First-principles data

crystal & theory & remark & σ across sites of the filled Kohn–Sham defect level (charge -1), hydroxyl with a trapped electron pair [eV] \\
\hline
a-In-Hf-O (In:Hf = 5:1) containing an H_i defect & DD-PBE0 & a learned potential made the glass; not checked against measurements; leaves out levels buried in the valence band; some of its traps are shallow in r2SCAN, and may ionise in a larger cell & 0.33 \\